{"compound": "monoclinic gallia", "system": "Fe(Ga)-Zn(Ga) associate, charge +2, spin 3, on the Ga site with 4 O at a mean 1.84 Å and the Ga site with 6 O at a mean 2.00 Å, about C1 symmetry", "method": "PBEsol on HSE06 geometries", "remark": "the ground state is unsure; not a gapped ground state in this method", "total spin population on the Fe atoms [electrons]": 3.17, "total spin population on the Ga atoms [electrons]": 0.02, "total spin population on the O atoms [electrons]": 2.77, "total spin population on the Zn atoms [electrons]": 0.03}